DFT results

| formula | symmetry | system | functional | remark | result |
|---|---|---|---|---|---|
| Zr6Mo3W | Amm2 | - | r²SCAN | - | volume 19.7 Å³/atom |
| Sc<sub>4</sub>PtZn<sub>2</sub>Ga | R-3m | neutral zinc antisite on the platinum site (ZnPt), 32-atom supercell | r²SCAN | - | density of states within about 0.4 eV of the Fermi level 0.526 states/eV per atom |
| Hf<sub>2</sub>ZrS<sub>4</sub>Se<sub>2</sub> | C2 | 2D slab, N = 2 layers | rVV10 | - | ionization energy 6.20 eV |
| CrMnRuSb | F-43m | (110) slab, 6.5 Å thin film | GGA-PBEsol | doubtful: the cells may be in different spin or electronic states, so their differences needn't come from the stated change | net magnetic moment 1.65 μB/atom |
| In4Se3S | - | neutral Se vacancy (site 3 of 6) in a sheet, 32-atom cell, from the pure elements | GGA-PBEsol | - | formation energy 2.09 eV |
| La2Au2Ga | P4/mbm | Lu substituting for La, 1 in 12 | r²SCAN | - | lattice constant a 8.007 Å; lattice constant c 3.972 Å; mean distance from the doped site to its 10 nearest neighbours 3.156 Å; change in volume per atom -1.418 % |
| TiTa<sub>6</sub>Nb<sub>2</sub> | P-3m1 | - | MACE-MPA-0 (machine-learned potential) | without LO-TO splitting | highest zone-center phonon frequency 183 cm-1 |
| tetragonal YOCl | P4/nmm | neutral yttrium monovacancy (VY), pure-element reservoirs, 24-atom supercell | GGA-PBEsol | - | formation energy 13.56 eV |
| Sc<sub>5</sub>Si<sub>2</sub>Te<sub>2</sub> | Cmce | - | GGA-PBEsol | - | formation energy -1.04 eV/atom |
| Y<sub>4</sub>N<sub>2</sub>STe<sub>2</sub> | C2/m | - | GGA-PBEsol | - | mean electron effective mass 0.55 m_e |
| MgCdZnTe<sub>3</sub> | Cm | (010) slab, 8.9 Å thin film | GGA-PBEsol | - | electron affinity 3.54 eV |
| AuCu<sub>5</sub>Sn<sub>6</sub> | P-31m | (11-20) slab, 10.8 Å thin film | HISS | doubtful: it includes the strain energy of another functional's geometry | surface energy 0.84 J/m2 |